First-principles data

| Compound | Symmetry | Case | Theory | Remark | Lowest zone-center optical phonon frequency (negative if imaginary) [cm^-1] |
|---|---|---|---|---|---|
| VTaC2 | P-6 | - | MACE-MPA-0 (machine-learned potential) | - | 91.10 |
| ZnSiO3 (zinc metasilicate) | C2/m | +3% uniaxial strain along [010], other dimensions held | rigid-ion Morse (force field) | doubtful: it relaxed to a cell whose proportions differ from the given one's by over 8% | 106.0 |
| GaTlMg10 | C2 | - | PET-MAD-S 1.6 (machine-learned potential) | - | 54.17 |
| rock-salt silver monobromide | Fm-3m | +1% biaxial strain in the (111) plane, other dimensions held | PW91 | - | 62.90 |
| TiSiC2 | P63mc | +3% biaxial strain in the (0001) plane, other dimensions held | GGA-PBEsol | - | 95.84 |
| SiGe | P63/mmc | +2.4% uniaxial strain along [11-20] | Tersoff (force field) | - | 75.24 |
| Na2HgO2 | I4/mmm | +2.4% shear strain between [100] and [001] | PET-OMat-S (machine-learned potential) | - | 114.3 |
| In2SeS | - | sheet | MACE-MPA-0 (machine-learned potential) | - | 66.14 |